{"compound": "BaPt2CuZn4", "space_group": "R-3m, rhombohedral", "method": "DFT-r2SCAN", "formation energy [eV/atom]": -0.43}
{"compound": "Li4CoFeO6", "space_group": "P1, triclinic", "method": "r2SCAN+U", "electron density of states mass [m_e]": 4.0, "effective density of conduction states at 300 K [per cm³]": 2e+20, "distance to the next conduction band of its spin [eV]": 0.40, "hole mass [m_e]": 7.6, "hole density of states mass [m_e]": 9.7, "effective density of valence states at 300 K [per cm³]": 7.6e+20}
{"compound": "Bi2CoSbO8", "space_group": "Cmmm", "method": "r2SCAN+U", "nearest neighbours (Co–O) [Å]": 2.00, "nearest neighbours (Sb–O) [Å]": 2.00, "nearest neighbours (Bi–O) [Å]": 2.15}
{"compound": "Na3EuF7", "space_group": "Cm, monoclinic", "method": "DFT-r2SCAN", "magnetisation [T]": 0.37}
{"compound": "Sr3BiP", "space_group": "P21/c, monoclinic", "method": "r2SCAN+rVV10", "electron density of states mass [m_e]": 0.19, "effective density of conduction states at 300 K [per cm³]": 2.1e+18, "distance to the next conduction band [eV]": 0.55, "hole mass [m_e]": 1.6, "hole density of states mass [m_e]": 3.1, "effective density of valence states at 300 K [per cm³]": 1.3e+20}
{"compound": "NiGa3", "space_group": "Cmcm, orthorhombic", "method": "DFT-r2SCAN", "states at the Fermi level per eV per atom of its element (Ni 3d)": 0.25, "states at the Fermi level per eV per atom of its element (Ga 4s)": 0.054, "states at the Fermi level per eV per atom of its element (Ga 4p)": 0.18}
{"compound": "BiNiB3O7", "space_group": "Aem2", "method": "r2SCAN+U", "bulk over shear modulus": 1.53, "longitudinal sound speed [km/s]": 6.98, "transverse sound speed [km/s]": 4.13, "mean sound speed [km/s]": 4.57, "Debye temperature [K]": 649, "minimum lattice thermal conductivity [W/(m K)]": 1.9}
{"compound": "Sr6ZnTc2O12", "space_group": "C2/m, monoclinic", "method": "DFT-r2SCAN", "nearest neighbours (Tc–O) [Å]": 1.88, "nearest neighbours (Zn–O) [Å]": 2.04, "nearest neighbours (Sr–O) [Å]": 2.38}